DFT results

Compound & System & Functional & Remark & Surface density of contacts between the film's Hf and the electrode's Ru [per nm²] & Minimum d(Hf–Ru) across the interface (film Hf, electrode Ru) [Å] & Average Hf(film)–Ru(electrode) contact distance [Å] \\
\hline
shorted FeCAP made of (111)-oriented Pca21 Hf$_{0.5}$Zr$_{0.5}$O$_{2}$ and Ru(0001) electrodes & 6 cation planes thick, ordered alloy, hcp Ru strained to fit the film, abrupt single-domain model, polarization counted from cubic fluorite, with 1 O removed for each outermost cation at its top interface, polarized toward the top interface, at the interface that the polarization points away from & r2SCAN+rVV10 & not checked against measurements & 15.5 & 2.99 & 3.42 \\